| Formula | Symmetry | System | Theory | Result |
|---|---|---|---|---|
| orthorhombic dicobalt phosphide | - | - | r2SCAN meta-GGA | shear modulus G 87 GPa; elastic modulus 229 GPa |
| CuS₂Br₆ | P1̄, no. 2 | (001) face | r2SCAN+rVV10 | work function φ 5.42 eV |
| Hf₄GaN₂ (hafnium gallium nitride) | Cmcm, no. 63 | (130) face | r2SCAN meta-GGA | surface energy γ 1.73 J m-2 |
| SrCu₂O₃ (strontium copper oxide) | Cmmm, no. 65 | - | r2SCAN+U with the gap of HSE06, with independent particles | 248 nm k value of the film 0.77; real part of the film's complex refractive index at 248 nm 1.97 |